DFT results

crystal & space group & system & method & remark & surface energy [J/m2] \\
\hline
BeIn2O4 & Pnma & (210) surface & r2SCAN & - & 1.45 \\
Ga3AlO6(0001) surface & R-3 & - & r2SCAN & - & 1.14 \\
EuCd7Zn8Te8Se8(01-15) surface & R3m & - & r2SCAN+rVV10 & - & 0.53 \\
Sr2MgPt2(114) surface & Immm & - & r2SCAN & - & 0.80 \\
Sc2TiO5(023) surface & Cmcm & - & r2SCAN+rVV10 & - & 1.20 \\
cupric nitrate(101) surface & Fdd2 & - & r2SCAN+U+rVV10 & perhaps lowered by a distortion & 0.35 \\
vanadium dioxyfluoride(011) surface & P2/c & - & r2SCAN+rVV10 & - & 0.23 \\
brown phase BaNd2CuO5(001) surface & - & - & r2SCAN & - & 1.31 \\